SiMe3Cl adsorbed on bare Mo(110), coverage 0.89 per nm², intact
functional: vdW-DF2
remark: at best metastable, as a reacted form is lower in r2SCAN+rVV10
shortest adsorbate–surface Cl–Mo distance: 2.91 Å